| Crystal | Theory | Work of separation [J m-2] | Minimum interfacial distance [Å] | Interfacial dipole energy [eV] |
|---|---|---|---|---|
| P4<sub>2</sub>/mcm silver hexafluorotantalate (001)/P6<sub>3</sub>mc gallium nitride (10-10) stack | r2SCAN+rVV10 | 0.926 | 2.13 | -0.660 |